With r2SCAN+rVV10, we obtain for the ligand transfer F* + SiI(CH3)3 → I* + SiF(CH3)3, which hands I to a top Li atom (originally bonded to 5 F) on (100) surface of LiF (1.18 nm² slab cell) a Bader charge of the reacting Li atom in the activated complex of 0.91 e, a Bader charge of the reacting F atom in the activated complex of -0.93 e, a Bader charge of the reacting Si atom in the activated complex of 2.83 e and a Bader charge of the reacting I atom in the activated complex of -0.66 e.